DFT results

Formula & Space group & System & Method & Remark & Result \\
\hline
Ca$_2$Ti$_2$O$_5$ & Pmmm & - & PBEsol+DMFT & - & highest long-lived on-site d-electron moment in the paramagnetic (PM) phase 0.272 μB; maximum short-time (τ = 0) d-shell moment 1.311 μB; quasiparticle mass enhancement factor m*/m$_b$ 1.424 \\
Ni$_3$Au$_4$ & I4/mmm & uniaxially strained by -1.2% along [100] & DFT-PBEsol & - & volume per atom 14.2 Å³/atom \\
Y$_2$Pt$_2$In & P4/mbm & under biaxial strain of -1.5% in the (001) plane & r²SCAN+SOC & doubtful & electronic density of states near the Fermi level (within about 0.2 eV) 0.594 states/eV per atom; ΔE vs. the undeformed cell 4.502 meV atom⁻¹ \\
MnIn$_2$SnO$_6$ & R3 & under biaxial strain of -1.5% in the (10-10) plane & DFT-PBEsol & - & total magnetic moment per atom 0.49 Bohr magnetons per atom \\
ordered Sr$_{0.5}$Ca$_{0.5}$FeO$_2$ & I4/mmm & - & TASK & - & calculated band-gap energy 0.00 eV \\
CaGa$_4$O$_7$ & C2/c & - & DFT-r2SCAN & - & lattice parameter a 13.15 Å; unit-cell edge length b 9.148 Å; cell parameter along the c axis 5.636 Å; theoretical density 4.366 g cm⁻³; mean NN distance 1.873 Å; β (conventional cell) 104.8 deg \\
KSnP & P63mc & - & DFT (LDA) & without LO-TO splitting & highest phonon wavenumber at q = 0 (without LO–TO splitting) 320 cm-1 \\
Co$_6$Sn$_5$Al & Cmmm & under biaxial strain of +1.2% in the (010) plane & DFT-HSE06 & - & total magnetic moment per atom 0.47 Bohr magnetons per atom \\
Ca2SrUO6 & R-3 & - & DFT-HSE06 & - & calculated band-gap energy 4.20 eV \\
Sn$_3$SSe$_3$Te$_2$ & P3m1 & P3m1 chemical order, 12% hetero-pairs & rev-vdW-DF2 & - & electronic density of states near the Fermi level (within about 0.4 eV) 0.365 states/eV per atom; relative energy vs. the P3m1 ordering with 25% heteroatomic pairs 0.070 meV atom⁻¹ \\
BaCu$_2$O$_2$ & I4$_1$/amd & ε$_{biax}$ = +3% in the (110) plane, all other strains zero & DFT-r2SCAN & - & mean biaxial stress (tension positive) 4.731 GPa \\
Pb$_5$CdS$_3$Te$_3$ & P3m1 & - & DFT-PBEsol & doubtful: the gap is so narrow that the bands may be inverted & hole effective mass m$_h$* harmonically averaged over directions 0.253 m0 \\